DFT results

Q: What does SevenNet-l3i5 (machine-learned potential) give for L10 PtCo (P4/mmm, #123) (+2% uniaxial deformation along [001], cell otherwise fixed)?
A: The E(ε) − E(0) is 5.026 meV/atom and the uniaxial stress σ (positive in tension) is 5.867 GPa.

Q: What does BEEF-vdW give for LiH (R3m, #160) ((0001) biaxial strain, ε = -4.5%)?
A: The E(ε) − E(0) is 13.33 meV/atom and the average in-plane stress (σxx + σyy)/2 (tensile > 0) is -5.981 GPa.